crystal & space group & system & method & result & experiment \\
\hline
YTaN2F2 & P-4m2 & - & GW (G0W0@PBE) & calculated minimum direct band gap 3.333 eV & - \\
TaNbCo$_{6}$ intermetallic & P$\bar{6}$m2 & uniaxial [1$\bar{1}$00] strain of +1.2% & GGA-PBEsol & DOS near E$_{F}$ (about ±0.2 eV) 0.960 states/eV per atom; strain-induced change in total energy 1.738 meV atom⁻¹; stress along the uniaxial loading direction (positive for tension) 4.064 GPa & - \\
BaPbSn2O6 & P4/mmm & +0.5% uniaxial strain along [001] & SevenNet-0 (machine-learned potential) & strain-induced change in total energy 0.240 meV atom⁻¹; stress along the uniaxial loading direction (positive for tension) 1.066 GPa & - \\
CaF$_{2}$ (calcium fluoride) & P4$_{2}$/mnm & biaxially strained by +3.6% in the (001) plane & DFT-LDA & calculated bandgap 6.71 eV & unstrained CaF2 (fluorite, Fm-3m): band gap = 12.0 eV \\